DFT results

* regular Ge-Ge bond with added NH near the interface of nitrided GeO2 on Ge(001), d_int = 1.1 Å (in Ge, from interface #2): TASK (remark: one site in one model; one charge is only metastable; a lower structure may be missing; the defect moves or rebonds away from this site; its rebonding leaves an atom further out short of a bond; the same calculation in HSE06 missed its lab check) +2/0 trap level above the germanium valence band edge -0.66 eV